According to rev-vdW-DF2, CHCHCCHCHC(a) → CHCCHCHC(a) + CH(a) on the platinum (111) surface (remark: not checked against measurements) has a reaction energy for separately adsorbed reactants and products of -0.25 eV.
According to optB88-vdW//rev-vdW-DF2, the dissociation of adsorbed H₂O into adsorbed OH and H on CH₂CHCH₂-precovered Rh(211) (2.8 CH₂CHCH₂ per nm²) (surface cell area 1.07 nm²) (remark: not checked against measurements) has a reaction energy for separately adsorbed reactants and products of -0.22 eV.
At the r2SCAN+rVV10//rev-vdW-DF2 level, the dissociation of adsorbed CH₃CH₂I into adsorbed C₂H₅ and I on PF₃-precovered Ru(0001) (2.9 PF₃ per nm²) (surface cell area 1.02 nm²) (remark: not checked against measurements) shows a reaction energy for separately adsorbed reactants and products of -1.76 eV.
According to r2SCAN on r2SCAN+rVV10 geometries, the reaction Si-O + H2S → Si-SH + H-O of one molecule with one Si-O bond in borophosphosilicate glass with three B and two P to 14 Si (modelled as Si28B6P4O75) (at one 1.62 Å bond picked as typical, with the attacked Si bonded to 4 O, and the leaving O to 2 Si at an angle of 143° to the bond) (remark: the same calculation in r2SCAN+rVV10 missed its lab check on reaction energies; the glass is a bond-switching model) has a reaction energy relative to the gas-phase molecule and the pristine glass (negative = exothermic) of 1.95 eV.
At the RPBE//rev-vdW-DF2 level, the reaction cyclo[CH2CH2CH2CHCHCH]* → chd* + H* on Ir(100) (chd: 1,3-cyclohexadiene) (remark: not checked against measurements) shows a reaction energy for separately adsorbed reactants and products of -0.42 eV.
At the optB88-vdW//rev-vdW-DF2 level, the reaction Ni(iPr-amd)* → Ni(CH3CH(CH3)NC(CH3)NC(CH3)CH3)* + H* on Al-terminated NiAl(100) (iPr-amd: N,N'-diisopropylacetamidinate) (remark: this method puts whole depositions too far uphill) shows a reaction energy for separately adsorbed reactants and products of -0.22 eV.
According to r2SCAN+rVV10, the reaction Si-O + H2 → Si-H + H-O of one molecule with one Si-O bond in amorphous SiO2 of ordinary density, built by bond switching (at one 1.64 Å bond picked for a low product, with the attacked Si bonded to 4 O, and the leaving O to 2 Si at an angle of 143° to the bond) (remark: this method missed its lab check on reaction energies; the glass is a bond-switching model) has a reaction energy relative to the gas-phase molecule and the pristine glass (negative = exothermic) of 0.23 eV.
At the r2SCAN+rVV10 level, the reaction Si2H6(g) → SiH3* + SiH3* (dissociative adsorption) at the two atoms of one dimer (bare As and bare As) on clean AlAs(001)-c(4×4)β (the dimer is the middle one of its block, 1.28 nm² cell) (remark: not checked against measurements; other bonds change too) shows a reaction energy relative to the separated reactants of 0.54 eV.
At the ωB97M-V//r2SCAN+rVV10 level, the etch step ClF3(g) → Cl (on 1 P) + F (on 1 Ga and 1 P) + 2 F (each on 1 Ga), with the surface's Ga-P parted (ClF3 breaking its Cl-F bond) on pristine GaP(110) surface (1.25 nm² surface cell) (remark: not checked against measurements) shows a reaction energy from the separated reactants to the product of -8.64 eV.
According to optB88-vdW//rev-vdW-DF2, the reaction SiH2I2* → SiHI2* + H* on Si-terminated CoSi2(111) precovered with 9.0 Cl per nm² (1.12 nm² cell) (remark: not checked against measurements; the surface itself rearranges; may include a further rebuilding of the surface) has a reaction energy for separately adsorbed reactants and products of 1.45 eV.
At the RPBE//rev-vdW-DF2 level, N(CH₃)₂ elimination from surface-bound Al(N(CH₃)₂)3Br, giving adsorbed Al(N(CH₃)₂)2Br and adsorbed N(CH₃)₂, on Al-terminated D023 ZrAl₃(110) (remark: this method puts whole depositions too far uphill) shows a reaction energy for separately adsorbed reactants and products of -1.44 eV.
At the RPBE//rev-vdW-DF2 level, H elimination from adsorbed cyclo[CH₂CH₂CHCHCHCHCHCH] to cyclo[CH₂CHCHCHCHCHCHCH]* and H* on the η2-CuAl(001) surface terminated by both Al and Cu (axes b < c < a) (remark: not checked against measurements) shows a reaction energy for separately adsorbed reactants and products of 0.54 eV.